DFT results

According to r²SCAN, Ti2GaN (titanium gallium nitride) (space group P6_3/mmc) has a ΔEf of -1.33 eV atom⁻¹.
At the r²SCAN level, Zn4AlO5 (space group I-4) shows a ΔEf of -1.85 eV atom⁻¹.
According to r²SCAN, HgZn2PdO4 (mercury zinc palladium oxide) (space group P2/m) has a ΔEf of -0.94 eV atom⁻¹.
According to r²SCAN, AlW2O6 (aluminum tungsten oxide) (space group P4_2/mnm) has a ΔEf of -2.48 eV atom⁻¹.